DFT results

ZnSn3O4 in Pmm2 by GGA-PBEsol (remark: doubtful: it includes the strain energy of another functional's geometry) => formation energy per atom -1.3 eV atom⁻¹
Li2TaSbO6 in P4/m by GGA-PBE => formation energy per atom -2.1 eV atom⁻¹
VSnO4 in Pnc2 by LDA (remark: doubtful: it includes the strain energy of another functional's geometry) => formation energy per atom -2.3 eV atom⁻¹
Ru2IrAg in C2/m by TPSS (remark: doubtful: it includes the strain energy of another functional's geometry) => formation energy per atom 0.4 eV atom⁻¹